DFT results

Formula, Space group, System, Method, Result
ordered Ge0.75Sn0.25O2, No. 47, -, DFT-PBEsol, volume 10 Å³/atom
BaCaGa4O8, Imm2, at 10 GPa, r²SCAN+D3(BJ)-ATM, mean electronic relative permittivity 3.384; long-wavelength refractive index (mean over directions) 1.839
MnBeZn2O4, I-42m, -0.8% uniaxial strain along [110], DFT-HSE06, magnetic moment 0.6 μB/atom
Cd1 Cu4 Sc1, No. 216, -, DFT-PBEsol, bulk modulus 130 GPa